Computed values

Compound  Symmetry  System  Method  Result
Cs2W3O9(TeO3)  P6_3  element: Te  r2SCAN, harmonic  min ω_opt(Γ) (r2SCAN, < 0 if imaginary) 27 cm-1; highest optical phonon frequency at the Gamma point calculated with r2SCAN without LO/TO splitting 972 cm-1; min. cell-doubling phonon freq. (r2SCAN, imaginary as negative) 20 cm-1; phonon ω_min (r2SCAN, negative if imaginary, else 0) 0 cm-1; ω_max (r2SCAN) 976 cm-1; average phonon frequency (r2SCAN) 350 cm-1
Tl2CoFeO6  R3  -  r2SCAN+U  smallest separation ΔE_min to the next band for near-edge hole states 0.02 eV; effective hole mass mh* along the direction of smallest mass 2.33 m₀; hole effective mass in the heaviest direction 3.21 m₀; energy separation to the next band at the valence band maximum 0.41 eV
LiTaN2  I4_1/amd  -  DFT-HSE06  computed bandgap energy 0.77 eV
Ca2Cu2I  P-6m2  -  DFT-PBE  crystallographic density Dx 4.20 g/cc; energy above the convex hull of competing phases 7 meV atom⁻¹; cohesive energy (E_coh) 3.03 eV per atom; density of states at the Fermi level 0.45 per eV per atom
YAuO2  R-3m  -  DFT-r2SCAN  crystallographic density Dx 8.00 g/cc; energy above the convex hull of competing phases 60 meV atom⁻¹; cohesive energy (E_coh) 5.75 eV per atom
Pb4AlSb3O13  R3m  -  DFT-r2SCAN  r2SCAN high-frequency relative permittivity 5.11
Tc3SnAs6  Cmce  -  r2SCAN+rVV10  wavenumber of the lowest optical phonon at the Γ point 78 cm-1; ω_max(Γ) with LO–TO splitting 328 cm-1
radium carbonate  P6_3mc  -  DFT-r2SCAN  maximum phonon frequency ω_max at the Gamma point (no NAC) 1437 cm-1; Raman shift of the strongest line from 120 to 400 cm⁻¹ 135 cm-1; Raman scattering efficiency of the strongest peak in the 120–400 cm⁻¹ range 87.4 10⁻⁹ per cm and steradian; total Raman dS/dΩ (non-LO modes, 120–400 cm⁻¹) 156.2 10⁻⁹ per cm and steradian; area of the dominant Raman band in the 120–400 cm⁻¹ window normalised to the whole-spectrum area 41 %
YPd2In  P6_3/mmc  -  DFT-r2SCAN  bulk modulus B 99 GPa
NaPbF3  R3c  -  DFT-PBEsol  E_f -2.46 eV per atom
ScMo2GaB4  P-6m2  -  DFT-r2SCAN  net spin moment 0.00 Bohr magnetons per atom
KSn4(PO4)3  F-43c  -  DFT-HSE06  computed minimum direct band gap 4.83 eV
ScAlN2  R-3m  -  DFT-HSE06  computed bandgap energy 1.90 eV
MgAl2SiAs4  I-4  -  r2SCAN+rVV10  E_f -0.47 eV per atom
Ti3In  Pm-3n  -  DFT-PBEsol  E_f -0.17 eV per atom
SrNi2Si2  I4/mmm  -  DFT-PBE  E_f -0.56 eV per atom
strontium cerate  Pnma  temperature: 300  Boltzmann equation in PET-OMat, on a structure that the potential relaxed and DFT didn't  coherence fraction κC/κL at 300 K (MLIP, BTE) 23 %; proportion of heat-carrying phonon scattering due to 4-phonon interactions at 300 K (Peierls-Boltzmann equation, machine-learning force field) 14 %; mean free path above which phonons carry half of the heat at 300 K (Boltzmann transport, machine-learned potential) 13.4 nm
NaBa2O  Cmme  -  r2SCAN+rVV10  optical transmission window width above the lowest-energy plasmon 0.76 eV; photon-energy span of the hyperbolic band 0.00 eV; CIELAB chroma 19; CIE 1976 lightness (L*) 74; colour coordinate a* 6; b* value 18
Ir4CuB2  Immm  -  DFT-r2SCAN  net spin moment 0.00 Bohr magnetons per atom
sodium hexafluoroarsenate  I4/m  -  DFT-r2SCAN  high-frequency relative permittivity 1.74; wavenumber of the lowest optical phonon at the Γ point -37 cm-1; ω_max(Γ) with LO–TO splitting 747 cm-1
MgIr2B2  P4/nmm  -  DFT-r2SCAN  atomic volume 12.2 Å3/atom
Y5Se4  I4/m  wavelength: 633, thickness: 10  DFT-PBEsol  CIELAB chroma 8; solar absorptance αs (flat surface) 43 %; visible light transmittance of a film 10 nm thick 46 %; photon-energy span of the hyperbolic band 0.00 eV; reflectance difference between polarizations at 633 nm 2 points; spectrally averaged (400–700 nm) volume-normalised absorption of a small nanosphere in water 37.3 μm² per μm³
SnPo  Pnma  -  vdW-DF-cx  E_f -0.14 eV per atom
Li3Lu2Te4  R-3m  -  r2SCAN+rVV10  crystallographic density Dx 6.40 g/cc; energy above the convex hull of competing phases 59 meV atom⁻¹; cohesive energy (E_coh) 3.96 eV per atom; density of states at the Fermi level 0.30 per eV per atom